MgLi₃GeP₃ in Cc by LAK -> calculated offset of the lowest direct bandgap above the fundamental bandgap in the LAK meta-GGA 0.06 eV